First-principles data

1. SiCl* on Mo3Si(110) (Si-terminated) with 11.8 O per nm² pre-adsorbed, surface cell area 1.35 nm²: RPBE//rev-vdW-DF2 (remark: the same calculation in rev-vdW-DF2 missed its lab check on clean surfaces; the surface itself rearranges; the layer rearranges into a higher form than its reference, and a lower one may exist; an adsorbed state may be short-lived; the layer has a lower arrangement that the search missed; the clean surface was searched harder than the layer) adsorption energy relative to that on the clean surface (positive = destabilized) 0.99 eV
2. amorphous Al2O3 with 7.2 OH groups/nm², O atom (bonded to C, and to Al of the surface; accepting an H bond from O) of intact adsorbed 2,2,6,6-tetramethyl-3,5-heptanedione (enol), θ = 0.45 nm⁻²: HSE06 ΔSCF on r2SCAN+rVV10 geometries (remark: its lab check passed, but had no case like this; one small patch, and a learned potential made the glass; the surface is metastable, as it has a lower form) binding energy E_b of the oxygen 1s level with respect to the vacuum level of the surface without adsorbates (calibrated to one measured line) 537.53 eV, O 1s binding energy shift relative to the substrate peak 1.54 eV
3. MgO (space group Fm-3m), C on O's site, net spin 2 μB at charge +2 and 3 μB at charge +1: HISS (remark: one charge is never the lowest (negative U); a lower electronic state was found; the carrier changes its orbital on the way; one vibration describes it poorly; from an extrapolated curve; such barriers missed their lab check, and real ones can be far lower) E_b,n (classical, CC diagram, q = +2 before capture) 0.04 eV, non-radiative electron-capture barrier by Marcus theory, starting from charge state +2 0.20 eV, height of the crossing point above the initial-state minimum in the configuration coordinate diagram, hole capture at q = +1 0.49 eV, Marcus-theory energy barrier to hole capture, initial charge +1 0.35 eV
4. α-cristobalite SiO2(101) surface with 4.9 single silanol groups per nm², band of the skeletal bend at CH bonded to two C and Hf (the 2nd highest in wavenumber of 3 such; one mode per cell) at the reacting site after the step O-H* + Hf(MeCp)2Me(OMe) → O-Hf(MeCp)Me(OMe)* + MeCpH, cell area 1.6 nm²: r2SCAN+rVV10 (remark: not checked against measurements; the product may have lower forms) IR intensity per cell from the dynamic dipole normal to the surface 0.2 km/mol
5. m-HfO2, substitutional titanium impurity at the hafnium site neighboring the oxygen self-interstitial, charge -1, spin 1/2, about C1 symmetry, nucleus: O with 3 Hf at 2.05 to 2.10 Å, 4.43 Å from the atom with the most spin: DD-PBE0 on HSE06 geometries (remark: this charge is never the stable one) isotropic hyperfine parameter a for ¹⁷O -5.13 MHz, anisotropic ¹⁷O hyperfine coupling constant b (A∥ = a + 2b) -3.17 MHz, Voronoi spin population of the atom 0.018 electrons
6. protonolysis reaction GeH(OH)3(g) + H2O(g) → Ge(OH)4(g) + H2(g): transition-state theory with Eckart tunneling on ωB97M-V//ωB97X-D3(BJ) (remark: this method missed its lab check on rates) log10 of the per-collision reaction probability at 100 °C in the high-pressure limit -25.9, log10 of the per-collision reaction probability at 200 °C in the high-pressure limit -21.7, log10 of the per-collision reaction probability at 300 °C in the high-pressure limit -18.9, log10 of the per-collision reaction probability at 400 °C in the high-pressure limit -16.8
7. amorphous In-Zn oxide (In:Zn = 2:1), In atom (bonded to 5 O; 2.79 Å from the defect) at an O vacancy (charge +2; the missing O was bonded to 3 In; nearest metals In at 2.3 Å, In at 2.7 Å, In at 2.8 Å, Zn at 2.9 Å and Zn at 3.0 Å): HSE06 on r2SCAN geometries (remark: such values missed their lab check, which had only other elements; a learned potential made the glass; includes a lasting rearrangement of the glass) indium-115 quadrupolar coupling C_Q 232 MHz
8. (0001) surface of β-Si3N4 terminated by F (6.0 nm⁻²) and NH (6.0 nm⁻²), etch step (*N)SiF3 + CH3F(g) → *N(CH3) + SiF4(g) (CH3F breaking the last Si-N back bond; once the site has reacted with 2 HF), 1.50 nm² surface cell: RPBE//r2SCAN+rVV10 (remark: not checked against measurements) pre-reaction adsorption energy (negative = favorable) 0.06 eV, reaction energy from separated reactants to separated products -1.02 eV, reaction energy from separated reactants to adsorbed products -0.84 eV, desorption energy of the gas-phase product -0.18 eV
9. the gas-phase oxidative addition Rh(C2H4)(acac) + HBr → RhH(C2H4)(acac)Br, acac: acetylacetonate: ωB97M-V//ωB97X-D3(BJ) (remark: this method missed its lab check on transition metals' reaction enthalpies) Δ_rH(298 K) -133.0 kJ/mol, reaction Gibbs energy Δ_rG at 100 °C and 1 bar -77.2 kJ/mol, reaction Gibbs energy Δ_rG at 200 °C and 1 bar -62.0 kJ/mol, reaction Gibbs energy Δ_rG at 300 °C and 1 bar -46.8 kJ/mol, reaction Gibbs energy Δ_rG at 400 °C and 1 bar -31.8 kJ/mol
10. single O atom adsorbed on Zn(0001): transition-state theory on r2SCAN+rVV10 (remark: this method missed its lab check on barriers) single-path hopping rate in the most favourable direction at 25 °C 6.6 s⁻¹, single-path hopping rate in the most favourable direction at 100 °C 1900 s⁻¹, single-path hopping rate in the most favourable direction at 250 °C 1.2e+06 s⁻¹, single-path hopping rate in the most favourable direction at 400 °C 4.2e+07 s⁻¹
11. zinc-blende AsGa, substitutional sulfur impurity at the arsenic site neighboring a gallium vacancy, μ_tot(q = 0) = 2 μB, μ_tot(q = -1) = 1 μB: DD-r2SCAN (remark: the spin is unsure; from an extrapolated curve; such values missed their lab check) lattice relaxation energy in charge state 0, starting from the relaxed structure of charge state -1 0.12 eV, Huang–Rhys S of the final charge state 0 after a vertical transition at the geometry of charge state -1 10
12. bare Cu(111), surface Cu atom (bonded to 9 Cu, and to As of the adsorbate; 0.1 Å above the adsorbate-free surface's top heavy atom) beside intact adsorbed As(NMe2)3, coverage 1.14 per nm²: RPBE ΔSCF on r2SCAN+rVV10 geometries (remark: its lab check passed, but had no case like this) Cu 2p3/2 core-level binding energy (CLBE, Fermi-level reference, aligned to one measured peak) 933.07 eV, Cu 2p3/2 binding energy shift relative to the substrate peak 0.26 eV
13. the reaction NiCp(NO)* → Ni(Cp)* + NO* on Ni/Si-terminated NiSi(111) precovered with 5.2 CH3 per nm², 1.16 nm² cell: harmonic transition-state theory on RPBE//rev-vdW-DF2 (remark: the layer rearranges into a higher form than its reference, and a lower one may exist; an adsorbed state may be short-lived; may be too fast, as any rise to the separated fragments isn't counted; the reactant is unbound in this method, so this means little) log10 k_f(200 °C) in s⁻¹ 9.7, log10 k_f(300 °C) in s⁻¹ 10.2, log10 k_f(400 °C) in s⁻¹ 10.5
14. aqueous etching of the Si–O linkage of the cluster Si(OH)3-OC(O)CH3, a model of deposited SiO2, by HF, associative attack at 1 molar etchant, with 3 more water molecules included explicitly: ωB97M-V/SMD//B3LYP-D4 (remark: this method missed its lab check) maximum Gibbs energy rise from the reactants or any minimum to a later transition state at 25 °C 39.1 kJ/mol, log10 of the reaction rate per bond in 1/s from the Eyring equation at 25 °C with 1 M etchant 5.9, log10 of the dilute-limit bimolecular TST rate constant per bond in M⁻¹ s⁻¹ at 25 °C 5.9
15. bare (010) face of beta-Ga2O3, surface O atom (bonded to 2 Ga, and to Mo of the adsorbate; 0.2 Å below the adsorbate-free surface's top heavy atom) beside reacted MoF6 (split into F4Mo (on Ga and O) and 2 × F (on Ga)), θ = 0.73 nm⁻²: r2SCAN+rVV10 (remark: the surface is metastable, as it has a lower form; other products may be lower) minimum bond distance r_min(O–Ga) 1.97 Å, max. O-Ga bond distance 2.26 Å, O–Mo(ads) bond length 1.81 Å
16. CH3N(CH2)CH3 adsorbed on Al-terminated D023-ZrAl3(110): r2SCAN+rVV10//rev-vdW-DF2 (remark: the same calculation in rev-vdW-DF2 missed its lab check) formation energy taking CH4(g), NH3(g) and H2(g) as reference states 1.83 eV